DFT results

r2SCAN run on BaHf2O5 in C2/m finished: single-axis rms displacement u_rms (Ba, 0 K) = 0.040 Å, single-axis rms displacement u_rms (Hf, 0 K) = 0.028 Å, single-axis rms displacement u_rms (O, 0 K) = 0.059 Å
r2SCAN run on Sr4Sn4O11 in Pm (remark: has imaginary modes; without LO-TO splitting) finished: highest Γ-point phonon frequency = 743 1/cm